DFT results

formula, symmetry, system, functional, remark, result
Si dangling bond (backed by three C) with added Cl near the interface of nitrided SiO2 on the polar faces of 4H-SiC, -, "0.7 Å from interface 1 into the 4H-SiC, Si-face (0001) 4H-SiC in contact with nitrided SiO2", HISS, "one site in one model; the site was built around H, so may be tight; a lower structure may be missing; not checked against measurements", "energy released on binding a free Cl atom, with the defect in charge state 0 both before and after 4.23 eV; energy required to remove the bound Cl as a free atom when the Fermi level lies at the 4H-SiC valence band maximum (VBM) 2.41 eV; energy gain on capture of a neutral Cl atom from vacuum (Fermi level at the centre of the 4H-SiC gap, positive if exothermic) 4.23 eV; energy gain on capture of a neutral Cl atom from vacuum (Fermi level at the 4H-SiC conduction-band minimum, positive if exothermic) 3.86 eV"
h-boron nitride, -, "nearest-neighbor Mg_B–B_N pair, at the measured lattice, charge +2, spin 1/2, about Cs symmetry, nucleus: B with 3 N at 1.43 to 1.54 Å, 2.45 Å from the atom with the most spin", HSE, in a test radical the isotropic part was over 25% off the all-electron value, isotropic ¹¹B hyperfine coupling constant 8.27 MHz; A_dip(¹¹B) (A∥ = A_iso + 2A_dip) -1.19 MHz
Fd-3m diamond doped to a level of 1.4×10²¹/cm³ by replacing 0.781% of its C with As, -, "periodic neutral impurities, r2SCAN lattice of the undoped host, spin-orbit coupling neglected", HSE06 on r2SCAN geometries, not checked against measurements, εF − εc for the undoped host with a jellium background at matched electron concentration 0.287 eV
(101) surface of α-cristobalite SiO2 with 4.9 Q³ silanols per nm², -, "reaction O-AlCl2* + H2 → O-AlHCl* + HCl (co-reactant's ligand exchange; following O-H* + AlCl3 → O-AlCl2* + HCl; the grafted Al is bonded to one O and one OH of the surface), simulation cell of area 1.63 nm²", transition-state theory on RPBE//r2SCAN+rVV10, r2SCAN+rVV10 missed its lab check on barriers, log10(r/s⁻¹) per free site from the gas at 1 Torr and 100 °C -24.0; log10(r/s⁻¹) per free site from the gas at 1 Torr and 200 °C -18.2; log10(r/s⁻¹) per free site from the gas at 1 Torr and 300 °C -14.4; log10(r/s⁻¹) per free site from the gas at 1 Torr and 400 °C -11.8
bixbyite In2O3, Ia-3, "Gd on In's site, C2-symmetric In site, neutral, 1e20 defects/cm³", PBEsol (partly with r2SCAN force constants) + T-matrix and Boltzmann transport, the same calculation in r2SCAN missed its lab check, mean defect scattering rate of 0.5 THz phonons 0.0073 ns⁻¹; mean defect scattering rate of 1 THz phonons 0.14 ns⁻¹; mean defect scattering rate of 1.5 THz phonons 0.96 ns⁻¹; mean defect scattering rate of 2 THz phonons 5.8 ns⁻¹; mean defect scattering rate of 3 THz phonons 29 ns⁻¹; mean defect scattering rate of 4 THz phonons 24 ns⁻¹
[Ti(NH3)(OH)(H2O)4]2+ cation in aqueous media, -, "octahedral, one unpaired electron", ωB97M-V/SMD//B3LYP-D4 with 12 explicit outer waters, -, Σq_IAO(outer H2O) 0.61 e
"V_O–S pair near the Al2O3/In0.5Ga0.5As(001) heterointerface, cation-terminated substrate", -, "0.1 Å into the In0.5Ga0.5As from interface 1, its upper cation-terminated (001) face against Al2O3", HSE, one site in one model, "total spin magnetic moment (q = 0) 0.00 μ_B; d(S–Al), shortest bond of the S atom, q = 0 2.233 Å; intrinsic atomic orbital (IAO) partial charge of S in charge state 0 -0.36 e"
clean m-HfO2(001), -, "surface Hf atom (bonded to 6 O, and to F of the adsorbate; 1.2 Å below the adsorbate-free surface's top heavy atom) beside reacted MoF6 (split into F4Mo (on Hf and O) and 2 × F (on Hf)), at a coverage of 0.95/nm²", r2SCAN ΔSCF on r2SCAN+rVV10 geometries, "its lab check passed, but had no case like this; the surface is metastable, as it has a lower form; its calibration, in a metal, may not carry over; other products may be lower; less sure for a transition metal in a compound", "Hf 4f7/2 binding energy (referenced to the vacuum level of the adsorbate-free surface, calibrated to one measured line) 22.53 eV"
"Ca-Hf co-doped h-BN-like GaN (16.7% Ca, 16.7% Hf of cation sites), constrained to be planar", -, "in-plane lattice fixed to that of wurtzite (0001) at 0% biaxial strain, one Ga32Ca8Hf8N48 special quasirandom structure", HSE06 on r2SCAN+rVV10 geometries, not checked against measurements, "VBM relative to the wurtzite film's VBM (anion-aligned) 0.01 eV; conduction-band edge referenced to that of the wurtzite film, with anion-site alignment 0.26 eV"
monoclinic ZrO2, P21/c, "Se on O's site, on the O site with 3 Zr neighbours at a mean 2.09 Å, net spin 0 μB at charge +4 and 1 μB at charge +3, in a metastable form at charge +4", r2SCAN + one-dimensional multiphonon theory with HSE06 coupling, "it has rearranged away from the named sites; one charge is never the lowest (negative U); the host also self-traps holes; the repulsion is overstated; such values missed their lab check badly, and real capture can be far faster", "direct multiphonon-emission cross section for valence-band hole capture at 300 K, q = +3 1.2e-22 cm²"
"MgZnO2 (Pmc21) with In replacing 12.5% of the Zn atoms, i.e. 2.6×10²¹ In atoms per cm³", -, "ordered alloy, periodically repeated neutral dopants, lattice constants fixed at the undoped r2SCAN values, no SOC", LAK on r2SCAN geometries, the same calculation in HSE06 missed its lab check, a-axis optical effective mass of the pure host with the Fermi level rigidly shifted to give the same electron density 0.587 mₑ; rigid-band optical effective mass of the undoped host along the b axis at the same electron density 0.606 mₑ; electron optical mass parallel to c for the rigid-band host at equal carrier concentration 0.596 mₑ
a-InGaZnO (In:Ga:Zn = 2:1:3), -, "O atom (bonded to 3 In and 1 Zn; 3.27 Å from the defect) at interstitial H (charge +1; as a hydroxyl; nearest metals In at 2.6 Å, Ga at 2.6 Å, In at 2.7 Å, In at 3.1 Å and In at 3.2 Å)", HSE06 on r2SCAN geometries, such values missed their lab check; a learned potential made the glass; includes a lasting rearrangement of the glass, ¹⁷O QCC (C_Q) 1.98 MHz
rock salt ZnO with Li on 16.7% of the cation sites and Al on 16.7% of the cation sites, -, "stress-free, one quasi-random Zn32Li8Al8O48 cell", r²SCAN, not checked against measurements, lattice parameter a 4.192 Å
wurtzite gallium nitride, -, "nearest-neighbor Mn_Ga–Mg_Ga pair, most stable geometry for each charge state", HSE, not checked against measurements, "lowest principal value of the defect elastic dipole, q = +1, Fermi energy at the valence-band maximum (expansion positive) -0.9 eV; P2 (principal elastic dipole components ordered P1 ≤ P2 ≤ P3, positive = expansive), q = +1, EF = E_VBM 3.1 eV; highest principal component of the elastic dipole tensor, P_max (charge state +1, Fermi level at the valence band maximum, positive for expansion of the host) 3.2 eV"
clean Si0.5Ge0.5(100)-p(2×2) with asymmetric dimers after uptake of 0.8 HF/nm², -, cell area 1.23 nm², r2SCAN+rVV10, one random arrangement of the alloy, "mean Bader charge before modification of surface Ge bonded to 1 H of the added atoms -0.03 e; mean QTAIM (Bader) atomic charge of surface Ge in the modified surface, 1 added H attached 0.09 e; average backbond length to Si before the modification for surface Ge bound to 1 of the added H (intact backbonds only) 2.468 Å; mean bond distance from surface Ge carrying 1 added H to its back-bonded Si neighbours, intact bonds, after modification 2.424 Å"
AlCl2I(ads) → AlClI(ads) + Cl(ads) on Al/Cu-terminated θ-CuAl2(101), -, -, RPBE//rev-vdW-DF2, -, "ETS − EIS, with the adsorbed reactant as initial state 0.08 eV; saddle-point energy with respect to the gaseous reactant -0.75 eV"
the product complex of the gas-phase ligand exchange CoCl2 + SiH2I2 → CoClI + SiH2ClI, -, quartet, r2SCAN-D4//ωB97X-D3(BJ), not checked against measurements, ΔH(298 K) relative to separated reactants -80.8 kJ/mol
gaseous Co(CO)2(NO)(CNMe), -, name: dicarbonyl(methyl isocyanide)(nitrosyl)cobalt, ωB97M-V//ωB97X-D3(BJ), spin-contaminated, "Co 3d character of the orbital vacated on vertical ionization 41 %; N 2p character of the orbital vacated on vertical ionization 28 %; O 2p character of the orbital vacated on vertical ionization 21 %; r_rms (ionized orbital, vertical ionization) 1.7 Å"
the aqueous cleavage of the Si-Br bond of Si(SiH3)3-Br (a cluster model of silicon after a halogen's etch) by HF2⁻, -, "4 further explicit waters, etchant at 1 mol/L, associative path", ωB97M-V/SMD//B3LYP-D4, "this method missed its lab check; no saddle was found, so a constrained structure stands in for it", "Gibbs energy at 25 °C of the second transition state, where the silicon–bromine bond breaks, referenced to infinitely separated reactants -18.8 kJ/mol"
reaction LaCl3(CO)(g) + e⁻ → LaCl3⁺(g) + CO(g) + 2e⁻, -, -, B2GP-PLYP-D3(BJ)//ωB97X-D3(BJ), not checked against measurements, 0 K thermochemical limit for the reaction 10.65 eV
aqueous cleavage of the Si-Sb bond of Si(OH)3-SbH2 (a cluster model of antimony-doped silicon) by water, -, "associative mechanism, in pure water, 3 extra water molecules treated explicitly", ωB97M-V/SMD//B3LYP-D4, this method missed its lab check, electronic energy of the post-reactive complex measured from the reactants at infinite separation -113.6 kJ/mol
Al(CH3)2(NH2) + NH3 → Al(CH3)(NH2)2 + CH4 (gas-phase protonolysis), -, -, ωB97X-D3(BJ), -, "singlet TS entropy relative to isolated reactants (T = 298 K, p = 1 bar) -137.4 J/(mol K); ΔE_ZPE (singlet TS minus separated reactants) -4.5 kJ/mol"
ordered AlSb0.75As0.25, "P-43m, cubic", "Ba_Al, ordered phase of the alloy", r2SCAN+rVV10 with HSE06 band edges, this method missed its lab check, most positive stable charge 1 e; lowest thermodynamically stable charge state -1 e
O vacancy with added H and OH near the interface of SiO2 on Si0.75Ge0.25(001) strained to Si, -, "in the Si0.75Ge0.25, 0.3 Å away from interface 1", HISS, one site in one model; a lower structure may be missing; not checked against measurements, binding energy (positive if bound) relative to a free H atom and a free OH radical (charge 0 before and after) 6.60 eV; binding energy (positive if bound) relative to a free H atom and a free OH radical (Fermi level at the VBM of Si0.75Ge0.25) 6.60 eV; binding energy (positive if bound) relative to a free H atom and a free OH radical (Fermi level at mid-gap of Si0.75Ge0.25) 6.60 eV; binding energy (positive if bound) relative to a free H atom and a free OH radical (Fermi level at the CBM of Si0.75Ge0.25) 6.60 eV
isolated Ta adatom on Al(111) under 3% biaxial tensile strain, -, -, transition-state theory on PBEsol, "not checked against measurements; the prefactor is assumed, and may be tenfold off", rate constant kex(25 °C) per path for exchange with a surface atom 4.6e+10 s⁻¹; rate constant kex(100 °C) per path for exchange with a surface atom 1.5e+11 s⁻¹
a shorted capacitor of polar (Pca21) Hf0.5Zr0.5O2 (111) between Pt(111) electrodes, -, "6 cation planes thick, ordered alloy, fcc Pt strained to fit the film, abrupt single-domain model, polarization counted from cubic fluorite, with La in place of all the outermost cations and 1/2 O removed for each outermost cation at its top interface, polarized away from the top interface", PBEsol on r2SCAN+rVV10 geometries, not checked against measurements; an electrode reconstructed in the reference capacitor, "ΔΦBn (top interface, vs. stoichiometric interface) 0.92 eV"
"vacancy-compensated Zn-doped Pca2₁ ZrO2, Zn on 3.12% of cation sites and vacancies on 1.56% of O sites", -, "(111) film, 0% biaxial strain, Zr31ZnO63 SQS cell, homogeneous polarization switching via Pbcm with O crossing the cation planes", HSE06 on r2SCAN+rVV10 geometries, -, calculated energy band gap (at the transition state) 4.82 eV
near-interface oxygen vacancy in a-La2O3/a-HfO2, -, "1.3 Å from interface 1 in a-HfO2, coordinated by 3 Hf and 1 La", HISS, one site in one model; a metastable level in HSE06; the glass itself may hold the carrier; the defect moves or rebonds away from this site; a nearby site is lower; a lower state of another sort isn't counted; includes a wider rearrangement of the stack; a lower structure may be missing; the same calculation in HSE06 missed its lab check, "trap energy ET − EV for the +2/+1 transition, with respect to the a-La2O3 valence band 4.91 eV"
dissociation step *IrH(PF3)4 → *IrH(PF3)3 + *PF3 on P/Ir(111) with 5.0 P atoms per nm² already on the surface, -, A = 1.61 nm², harmonic transition-state theory on optB88-vdW//rev-vdW-DF2, the same calculation in rev-vdW-DF2 missed its lab check on clean surfaces' barriers, lg(k_fwd/s⁻¹) at 200 °C 4.1; lg(k_fwd/s⁻¹) at 300 °C 5.7; lg(k_fwd/s⁻¹) at 400 °C 6.8; log10 of the reactive sticking probability at 300 °C -6.0
FeCl2(10-14), -, "reaction FeI* + Cl* → Fe vacancy + FeClI(g) at a top Fe atom (originally bonded to 5 Cl), 1.50 nm² cell", r2SCAN+rVV10, not checked against measurements; includes a rearrangement of the surface; the vacancy's form may be peculiar to r2SCAN+rVV10, energy to desorb the etch product 2.38 eV
wurtzite aluminum nitride, "P6_3mc, hexagonal", "Sb_N, charge +1, spin 1/2, about C3v symmetry, nucleus: Sb with 4 Al at 2.39 to 2.55 Å, part of the defect and with the most spin", PBEsol on HSE06 geometries, the isotropic part lacks core polarization; in a test radical the isotropic part was over 25% off the all-electron value, isotropic ¹²¹Sb hyperfine coupling constant 209 MHz; ¹²¹Sb dipolar hyperfine coupling T (A∥ = a_iso + 2T) 404 MHz
IrAl, "Pm-3m, cubic", "vacancy-assisted Hf migration, starting from Hf_Ir + V_Ir, lowest-energy pair with Hf moved to the Al site", RPBE on r2SCAN geometries, the same calculation in r2SCAN missed its lab check; may not be converged with the cell's size; an upper bound, activation energy of diffusion at a fixed vacancy concentration 3.44 eV